{"compound": "(0001) rhombohedral O12TaY6 surface", "space_group": "R-3", "system": "outermost layer 3 O, subsurface 3 O and 3 Y", "method": "r²SCAN", "mean of the two principal surface stresses (tension positive) [N/m]": 2.2}
{"compound": "(0 1 0) monoclinic Ca6Ga2O surface", "space_group": "P2_1/c", "system": "outermost layer Ca, subsurface Ca and Ga", "method": "r²SCAN", "mean of the two principal surface stresses (tension positive) [N/m]": 0.7}
{"compound": "(3 1 -2) monoclinic S2Se3Sn4 surface", "space_group": "C2/m", "system": "outermost layer S, subsurface Sn4Se3", "method": "r2SCAN+rVV10", "mean of the two principal surface stresses (tension positive) [N/m]": -0.5}
{"compound": "(2 1 1) tetragonal GaTh2 surface", "space_group": "I4/mcm", "system": "outermost layer Ga, subsurface Th", "method": "r²SCAN", "mean of the two principal surface stresses (tension positive) [N/m]": 1.3}
{"compound": "(1 0 1) tetragonal AuBa4Ga surface", "space_group": "P4/mmm", "system": "outermost layer 2 Ba, subsurface AuGa", "method": "r2SCAN+rVV10", "mean of the two principal surface stresses (tension positive) [N/m]": -0.1}
{"compound": "(0 1 0) orthorhombic La2MgO4 surface", "space_group": "Cmce", "system": "outermost layer O, subsurface La", "method": "r²SCAN", "mean of the two principal surface stresses (tension positive) [N/m]": 2.0}
{"compound": "(3 0 1) tetragonal Pt8V surface", "space_group": "I4/mmm", "system": "outermost layer Pt8V, subsurface Pt8V", "method": "r²SCAN", "mean of the two principal surface stresses (tension positive) [N/m]": 4.8}
{"compound": "(01-12) trigonal titanium dibromide surface", "space_group": "P-3m1", "system": "outermost layer Br, subsurface Ti", "method": "r2SCAN+U+rVV10", "mean of the two principal surface stresses (tension positive) [N/m]": 0.2}
{"compound": "RbPrTe4", "space_group": "P4/nbm", "system": "(001) surface, ending in half a plane of Rb over 2 Te", "method": "r2SCAN+rVV10", "remark": "The ionisation energy lies outside the usual range, so it may be wrong; 4f levels left out", "mean of the two principal surface stresses (tension positive) [N/m]": -0.1}
{"compound": "(1 1 1) B2 HfRh surface", "system": "outermost layer a half-occupied layer of Hf, subsurface Rh", "method": "r²SCAN", "mean of the two principal surface stresses (tension positive) [N/m]": 2.1}
{"compound": "(0 1 0) CrB-type GaLa surface", "system": "outermost layer La, subsurface Ga", "method": "r²SCAN", "mean of the two principal surface stresses (tension positive) [N/m]": 1.0}
{"compound": "(10-11) hexagonal Co3Cu2Ho surface", "space_group": "P6/mmm", "system": "outermost layer a half-occupied layer of Co, subsurface Cu", "method": "r²SCAN", "mean of the two principal surface stresses (tension positive) [N/m]": 0.6}